Computed values

Sb replacing Si at the NiSi2(111)/α-quartz SiO2(0001) coincidence interface (Si-terminated NiSi2, O-terminated SiO2) (solute coverage 1 atom per 0.88 nm², 7:4 coincidence cell, 19.1° rotation, SiO2 strained 2.4% and 2.4%) was studied in DFT (r2SCAN) (remark: not checked against measurements; an idealized interface, with no sites tried inside the SiO2; the partner has distorted; the fracture surfaces are metastable; the conductor would break within itself first; the bare oxygen-rich face may have a lower form), where its ΔEFS of a substitutional solute, bulk NiSi2 site to NiSi2 fracture surface (negative if bound) equals -3.15 eV.